Simulation summary

- TiW2NbO8, (010) slab, around 10 Å in thickness, indices relative to the ordered structure's axes, outermost O exchanged for S: HSE06 calculated energy band gap 0.00 eV
- EuF3 (Pnma, No. 62), Ti_Eu, doped with 25% titanium: r²SCAN (remark: doubtful: the cell isn't fully relaxed) calculated largest Eg near the Fermi energy 0.807 eV, calculated electronic gap between occupied and empty levels 0.000 eV